Simulation summary

According to LAK on r2SCAN geometries, an O atom (bonded to 3 In; 3.32 Å from the defect) at an O vacancy with one H 2.3 Å away (charge -1; as H on metal; the missing O was bonded to 1 In and 3 Zn; the metals nearest to the vacant site are In at 1.9 Å, Zn at 2.0 Å, Zn at 2.2 Å, Zn at 2.2 Å and In at 3.0 Å) in amorphous indium-zinc oxide (1:1 In:Zn) (remark: such values missed their lab check; a learned potential made the glass; it may ionize in a larger cell; metals trap two of the electrons, and in HSE06 such forms are almost never as stable as charge +1) has a ¹⁷O QCC (C_Q) of 2.54 MHz.
According to HSE06 on r2SCAN geometries, an O atom (bonded to 3 In at 2.03 to 2.22 Å) in amorphous indium gallium zinc oxide with an atomic ratio of In:Ga:Zn = 5:1:6 (quenched, defect-free, sample ID 5) (remark: such values missed their lab check; a learned potential made the glass) has a ¹⁷O QCC (C_Q) of 4.84 MHz.
According to HSE06 on r2SCAN geometries, an O atom (bonded to 3 In and 1 Ga; 3.44 Å from the defect) at interstitial H (charge -1; as a hydroxyl; nearest metals In at 2.4 Å, In at 2.6 Å, In at 2.8 Å, In at 2.8 Å and In at 3.5 Å) in amorphous indium-gallium oxide (3:1 In:Ga) (remark: such values missed their lab check; a learned potential made the glass; it may ionize in a larger cell; metals trap two of the electrons, and in HSE06 such forms are almost never as stable as charge +1; includes a lasting rearrangement of the glass) has a ¹⁷O QCC (C_Q) of 3.35 MHz.
According to r2SCAN, an O atom (bonded to 3 In and 1 Ga; 3.52 Å from the defect) at an O vacancy holding one H (charge +1; as H on metal; the missing O was bonded to 3 In and 1 Ga; nearest metals Ga at 1.9 Å, In at 2.3 Å, In at 2.6 Å, In at 2.7 Å and Ga at 3.6 Å) in amorphous indium-gallium oxide (1:1 In:Ga) (remark: such values missed their lab check; a learned potential made the glass) has a ¹⁷O QCC (C_Q) of 2.11 MHz and a quadrupole asymmetry parameter η of 0.89.
According to HSE06 on r2SCAN geometries, an O atom (bonded to 3 In; 3.73 Å from the defect) at an O vacancy (charge +2; the missing O was bonded to 3 In and 1 Ga; nearest metals Ga at 2.0 Å, In at 2.3 Å, In at 2.4 Å, In at 2.9 Å and In at 3.5 Å) in amorphous indium gallium zinc oxide with an atomic ratio of In:Ga:Zn = 10:1:1 (remark: such values missed their lab check; a learned potential made the glass; includes a lasting rearrangement of the glass) has a ¹⁷O QCC (C_Q) of 5.54 MHz.
At the LAK on r2SCAN geometries level, an O atom (neighbours Ga at 1.82 Å (which has 4 O), Ga at 1.93 Å (5 O), In at 2.19 Å (5 O), Zn at 2.31 Å (5 O); 2.58 Å from the defect) at an O vacancy (charge +2; the missing O was bonded to 2 In, 1 Ga and 1 Zn; nearest metals In at 2.3 Å, Zn at 2.3 Å, In at 2.9 Å, Ga at 2.9 Å and Ga at 3.4 Å) in amorphous indium gallium zinc oxide with an atomic ratio of In:Ga:Zn = 2:3:1 (remark: such values missed their lab check; a learned potential made the glass) shows a ¹⁷O QCC (C_Q) of -2.89 MHz and a quadrupole asymmetry parameter η of 0.68.
According to r2SCAN, an O atom (bonded to 3 In; 3.96 Å from the defect) at interstitial H (charge -1; as H on metal; nearest metals In at 1.9 Å, In at 2.0 Å, Zn at 2.7 Å, Ga at 2.9 Å and In at 3.4 Å) in amorphous indium gallium zinc oxide with an atomic ratio of In:Ga:Zn = 3:1:1 (remark: such values missed their lab check; a learned potential made the glass; usually not the lowest form at this charge) has a ¹⁷O QCC (C_Q) of 5.45 MHz and a quadrupole asymmetry parameter η of 0.29.
At the r2SCAN level, an O atom (bonded to 3 Ga at 1.83 to 1.95 Å) (the highest in coupling of 3 such) in amorphous indium-gallium oxide (1:5 In:Ga) (quenched, defect-free, sample ID 7) (remark: such values missed their lab check; a learned potential made the glass; the sign means little, as η is near 1) shows a ¹⁷O QCC (C_Q) of 5.67 MHz and a quadrupole asymmetry parameter η of 0.91.
According to LAK on r2SCAN geometries, an O atom (bonded to 3 Zn; 1.62 Å from the defect) at interstitial H (charge -1; as a hydroxyl; nearest metals Zn at 2.5 Å, Zn at 2.5 Å, Zn at 2.5 Å, Zn at 2.6 Å and Zn at 3.1 Å) in amorphous indium-zinc oxide (1:5 In:Zn) (remark: such values missed their lab check; a learned potential made the glass; it may ionize in a larger cell; metals trap two of the electrons, and in HSE06 such forms are almost never as stable as charge +1; the sign means little, as η is near 1) has a ¹⁷O QCC (C_Q) of -3.00 MHz.
At the HSE06 on r2SCAN geometries level, an O atom (bonded to 2 Ga and 1 Zn; 3.11 Å from the defect) at interstitial H (charge -1; as a hydroxyl; nearest metals Ga at 2.5 Å, Ga at 2.7 Å, Ga at 3.1 Å, Ga at 3.3 Å and Ga at 3.3 Å) in amorphous gallium-zinc oxide (2:1 Ga:Zn) (remark: such values missed their lab check; a learned potential made the glass; metals trap two of the electrons; includes a lasting rearrangement of the glass) shows a ¹⁷O QCC (C_Q) of 4.42 MHz.
According to r2SCAN, an O atom (bonded to 2 Ga and 1 Zn; 3.09 Å from the defect) at interstitial H (charge +1; as a hydroxyl; nearest metals Ga at 2.5 Å, Zn at 2.5 Å, Zn at 2.8 Å, Ga at 3.0 Å and Zn at 3.3 Å) in amorphous gallium-zinc oxide (1:2 Ga:Zn) (remark: such values missed their lab check; a learned potential made the glass; includes a lasting rearrangement of the glass) has a ¹⁷O QCC (C_Q) of 5.87 MHz and a quadrupole asymmetry parameter η of 0.52.
According to LAK on r2SCAN geometries, an O atom (bonded to 1 Ga and 3 Zn; 2.44 Å from the defect) at an O vacancy holding one H (charge +1; as H on metal; the missing O was bonded to 2 In and 2 Zn; nearest metals In at 1.9 Å, Zn at 2.0 Å, Zn at 2.2 Å, In at 3.0 Å and Ga at 3.0 Å) in amorphous indium gallium zinc oxide with an atomic ratio of In:Ga:Zn = 1:1:4 (remark: such values missed their lab check; a learned potential made the glass; the sign means little, as η is near 1) has a ¹⁷O QCC (C_Q) of 2.90 MHz.
At the r2SCAN level, an O atom (of a hydroxyl; neighbours Ga at 1.90 Å (which has 4 O), In at 2.22 Å (6 O), In at 2.47 Å (6 O); H at 1.038 Å; 1.04 Å from the defect) at interstitial H (charge -1; as a hydroxyl; nearest metals Ga at 2.3 Å, Ga at 2.4 Å, In at 2.8 Å, In at 2.8 Å and Zn at 2.9 Å) in amorphous indium gallium zinc oxide with an atomic ratio of In:Ga:Zn = 1:1:2 (remark: such values missed their lab check; a learned potential made the glass; it may ionize in a larger cell; metals trap two of the electrons, and in HSE06 such forms are almost never as stable as charge +1; includes a lasting rearrangement of the glass) shows a ¹⁷O QCC (C_Q) of 4.08 MHz and a quadrupole asymmetry parameter η of 0.23.
At the r2SCAN level, an O atom (bonded to 3 Ga and 1 Zn; 2.85 Å from the defect) at an O vacancy holding two H (charge +2; as one H on metal and a hydroxyl; the missing O was bonded to 1 In, 1 Ga and 1 Zn; nearest metals Ga at 2.1 Å, Zn at 2.2 Å, In at 2.7 Å, Ga at 2.8 Å and Zn at 3.1 Å) in amorphous indium gallium zinc oxide with an atomic ratio of In:Ga:Zn = 1:4:1 (remark: such values missed their lab check; a learned potential made the glass) shows a ¹⁷O QCC (C_Q) of 3.96 MHz and a quadrupole asymmetry parameter η of 0.86.
At the r2SCAN level, an O atom (bonded to 3 In; 2.85 Å from the defect) at an O vacancy holding one H (charge +1; as H on metal; the missing O was bonded to 4 In; nearest metals In at 1.9 Å, In at 2.2 Å, In at 2.2 Å, In at 2.7 Å and In at 3.4 Å) in amorphous form of In$_2$O$_3$ (remark: such values missed their lab check; a learned potential made the glass; the sign means little, as η is near 1) shows a ¹⁷O QCC (C_Q) of 4.48 MHz and a quadrupole asymmetry parameter η of 0.91.
At the LAK on r2SCAN geometries level, an O atom (of a hydroxyl; neighbours Ga at 2.04 Å (which has 5 O), In at 2.23 Å (6 O), In at 2.32 Å (6 O); H at 0.969 Å; 0.97 Å from the defect) at interstitial H (charge -1; as a hydroxyl; nearest metals Ga at 2.5 Å, In at 2.7 Å, In at 2.9 Å, In at 2.9 Å and In at 3.0 Å) in amorphous indium gallium zinc oxide with an atomic ratio of In:Ga:Zn = 3:2:1 (remark: such values missed their lab check; a learned potential made the glass; it may ionize in a larger cell; metals trap two of the electrons, and in HSE06 such forms are almost never as stable as charge +1; includes a lasting rearrangement of the glass) shows a ¹⁷O QCC (C_Q) of -7.04 MHz and a quadrupole asymmetry parameter η of 0.50.
According to LAK on r2SCAN geometries, an O atom (bonded to 2 Ga and 1 Zn; 3.26 Å from the defect) at an O vacancy (charge +2; the missing O was bonded to 1 In and 2 Ga; nearest metals Ga at 2.0 Å, In at 2.4 Å, Ga at 3.0 Å, Ga at 3.1 Å and Ga at 3.2 Å) in amorphous In-Ga-Zn oxide (In:Ga:Zn = 1:2:1) (remark: such values missed their lab check; a learned potential made the glass) has a ¹⁷O QCC (C_Q) of -4.53 MHz.
At the HSE06 on r2SCAN geometries level, an O atom (bonded to 2 In and 2 Ga; to 2 In and 1 Ga without the defect; 3.41 Å from the defect) at an O vacancy with one H 4.4 Å away (charge +1; as H on metal; the missing O was bonded to 2 Ga and 1 Zn; the metals nearest to the vacant site are Ga at 1.8 Å, Ga at 2.0 Å, Zn at 2.7 Å, Zn at 2.9 Å and Zn at 3.2 Å) in melt-quenched amorphous InGaZnO$_4$ (quench rate 3 K/ps) (remark: such values missed their lab check; a learned potential made the glass) shows a ¹⁷O QCC (C_Q) of -2.37 MHz.
According to r2SCAN, an O atom (bonded to 1 In and 3 Zn at 1.94 to 2.17 Å) in amorphous indium-zinc oxide (1:2 In:Zn) (quenched, defect-free, sample ID 4) (remark: such values missed their lab check; a learned potential made the glass) has a ¹⁷O QCC (C_Q) of 2.88 MHz and a quadrupole asymmetry parameter η of 0.61.
According to HSE06 on r2SCAN geometries, an O atom (bonded to 3 In and 1 Ga at 1.86 to 2.41 Å) in amorphous indium-gallium oxide (2:1 In:Ga) (quenched, defect-free, sample ID 4) (remark: such values missed their lab check; a learned potential made the glass) has a ¹⁷O QCC (C_Q) of 3.09 MHz.
At the r2SCAN level, an O atom (bonded to 1 Ga and 3 Zn; to 1 Ga and 2 Zn without the defect; 3.61 Å from the defect) at interstitial H (charge -1; as a hydroxyl; nearest metals Zn at 2.4 Å, Zn at 2.5 Å, Zn at 2.5 Å, Zn at 2.6 Å and Ga at 2.8 Å) in amorphous gallium-zinc oxide (1:5 Ga:Zn) (remark: such values missed their lab check; a learned potential made the glass; metals trap two of the electrons, and in HSE06 such forms are almost never as stable as charge +1; includes a lasting rearrangement of the glass; the sign means little, as η is near 1) shows a ¹⁷O QCC (C_Q) of 2.97 MHz and a quadrupole asymmetry parameter η of 0.91.
At the HSE06 on r2SCAN geometries level, an O atom (bonded to 2 In and 2 Zn; 3.39 Å from the defect) at an O vacancy with one H 3.1 Å away (charge -1; as H on metal; the missing O was bonded to 1 Ga and 2 Zn; the metals nearest to the vacant site are Zn at 1.6 Å, Ga at 1.6 Å, Zn at 2.2 Å, Zn at 2.6 Å and In at 3.3 Å) in amorphous In-Ga-Zn oxide (In:Ga:Zn = 2:1:1) (remark: such values missed their lab check; a learned potential made the glass; the structure isn't a minimum in HSE06; it may ionize in a larger cell; metals trap two of the electrons, and in HSE06 such forms are almost never as stable as charge +1) shows a ¹⁷O QCC (C_Q) of 2.05 MHz.
At the r2SCAN level, an O atom (bonded to 2 Ga and 1 Zn at 1.82 to 2.03 Å) in amorphous indium gallium zinc oxide with an atomic ratio of In:Ga:Zn = 1:3:6 (quenched, defect-free, sample ID 7) (remark: such values missed their lab check; a learned potential made the glass) shows a ¹⁷O QCC (C_Q) of 5.14 MHz and a quadrupole asymmetry parameter η of 0.50.
At the HSE06 on r2SCAN geometries level, an O atom (bonded to 4 In; 3.70 Å from the defect) at interstitial H (charge +1; as a hydroxyl; nearest metals Ga at 2.5 Å, In at 2.6 Å, In at 2.6 Å, In at 2.9 Å and In at 3.1 Å) in amorphous indium gallium zinc oxide with an atomic ratio of In:Ga:Zn = 5:1:3 (remark: such values missed their lab check; a learned potential made the glass) shows a ¹⁷O QCC (C_Q) of 1.55 MHz.